Calculated properties

[DFT (PBEsol)] Al12 Mo1 [Im-3, cubic], sheared by +1.5% between the [110] and [001] axes: calculated band gap = 0.00 eV
[BLYP+D3(BJ)] NaNO2 (sodium nitrite) [Imm2, orthorhombic], -1.6% [001] uniaxial strain (remark: without LO-TO splitting): highest zone-center phonon = 1268 cm-1 [observed: unstrained NaNO2 (ferroelectric, Imm2): highest zone-centre phonon 1320 cm⁻¹ (298 K, nu1 internal mode, A1; only TO frequencies listed)]